(010)-oriented β-Ga2O3 with a hydroxylated surface, 5.8 terminal and 5.8 bridge-bonded OH per nm², reaction O-H* + Ga(NMe2)3 → O-Ga(NMe2)2* + HNMe2 (first ligand exchange), cell cross-section 1.37 nm² parallel to the surface / r²SCAN+rVV10 (remark: the saddle covers only a later part of the step) / ZPE(TS) − ZPE(initial state of the path): 0.00 eV / ZPE(TS) − ZPE(separated reactants): 0.10 eV
hydroxylated (-111) facet of m-HfO2 bearing 2.3 terminal and 2.3 bridging OH groups plus 2.3 adsorbed H2O per nm², surface Hf atom (bonded to 6 O, and to N of the adsorbate; 1.8 Å below the adsorbate-free surface's top heavy atom) beside the adsorbed product of the step O-H* + Ta(NMe2)5 → O-Ta(NMe2)4* + HNMe2, adsorption density 0.76 nm⁻² / PBEsol ΔSCF on r²SCAN+rVV10 geometries (remark: its lab check passed, but had no case like this; its calibration, in a metal, may not carry over; the product may have lower forms; less sure for a transition metal in a compound) / Hf 4f7/2 BE (vs. E_vac of the adsorbate-free surface, one-point calibration to experiment): 20.65 eV
adsorbate-free Ir(111), Hf atom (bonded to 4 N, and to 2 Ir of the surface) of intact adsorbed Hf(NEtMe)4, adsorption density 0.63 nm⁻² / r²SCAN+rVV10 / smallest bond length d(Hf–N): 2.05 Å / maximum Hf–N bond length: 2.37 Å / shortest Hf–Ir bond length to the surface: 2.86 Å / distance from Hf to the farthest surface Ir atom bonded to it: 2.92 Å / perpendicular height above the outermost heavy atom of the adsorbate-free substrate: 2.6 Å
bare a-InGaZnO4, N atom (in C4H12HfN2; bonded to 2 C and Hf) of the adsorbed product of the step Hf(NMe2)3* → Hf(NMe2)2* + NMe2* (earlier: Hf(NMe2)4 dissociates at its bond to NMe2), adsorption density 0.86 nm⁻² / PBEsol ΔSCF on r²SCAN+rVV10 geometries (remark: not checked against measurements; one small patch, and a learned potential made the glass; the product may have lower forms) / N 1s ΔBE (ref.: N bound to 2 C and 1 Hf in gaseous Hf[N(CH3)2]4): 0.11 eV
single Cl atom on free-standing graphene, divacancy with 4 rim C → N substitutions / RPBE-D3(0) on r²SCAN+rVV10 geometries (remark: r2SCAN+rVV10 missed the one such barrier measured; partly strain, at r2SCAN+rVV10's lattice constant) / E_TS for permeation (relative to the free atom): 2.34 eV / energy relative to ½ Cl2 at the transition state for passing through: 3.64 eV / energy relative to an adatom on the pristine sheet, at the transition state for passing through: 3.33 eV
HBr/Si(100) at a coverage of 5.1 HBr per nm², starting from the clean p(2×2) buckled-dimer surface, simulation cell with a 1.18 nm² cross-section parallel to the surface / r²SCAN+rVV10 (remark: a rebuilt layer, which a real surface needn't reach) / broken back-bond count per simulation cell: 3
aqueous oxidation of the Si-H bond of SiH2(CH3)-H (a cluster model of hydrogen-rich SiC or SiCO) by HO2⁻, 3 additional explicit water molecules, 1 M etchant, stepwise oxidation / PBE0-D3(BJ)/SMD//B3LYP-D4 (remark: this method missed its lab check) / ΔG_RC relative to isolated reactants (T = 25 °C): 18.6 kJ/mol / relative Gibbs energy of TS1 (Si-O formation, 25 °C, separated reactants taken as zero): 41.2 kJ/mol / relative Gibbs energy of the intermediate adduct (25 °C, separated reactants taken as zero): 33.8 kJ/mol / TS2 free energy relative to the sum of the isolated reactants (H-O forms as Si-H and O-O break with H transfer, T = 25 °C): 74.1 kJ/mol / product-complex free energy at 25 °C, referenced to the free reactants: -422.3 kJ/mol
bare Cu(100), ordered monolayer of the thiol C11H25NS (R-SH → RS* + ½ H2, R = 11-aminoundecyl), 5.26 molecules per nm², 2 per cell / rev-vdW-DF2 (remark: not checked against measurements) / bare-substrate work function: 4.82 eV